Calculations on the post-reactive complex for Al(CH3)2Cl + Si2Cl6 → Al(SiCl3)(CH3)Cl + SiCl3CH3 (silylation, gas phase) (spin multiplicity 1) with ωB97X-D3(BJ) yield an entropy at 298 K and 1 bar relative to the separated reactants of -172.7 J/(mol K), a Al-Cl distance (additional bond between the two reactants) of 2.50 Å, a Al-Cl Mayer bond order (additional bond between the two reactants) of 0.38 and a total Hirshfeld charge on the first reactant's atoms of -0.06 e. With ωB97X-D3(BJ), we obtain for the reactant complex of the gas-phase protolysis YCp3 + N2H4 → Y(NH2NH)Cp2 + CpH (spin multiplicity 1) an entropy at 298 K and 1 bar relative to the separated reactants of -154.8 J/(mol K) and a total Hirshfeld charge on the first reactant's atoms of -0.20 e.